ScAl (space group Pm-3m), Cl at a vacancy of Al near Al on Sc's site; r2SCAN (remark: may depend on the cell's size); displacement of the Cl atom from the nearest ideal Al lattice site 1.22 Å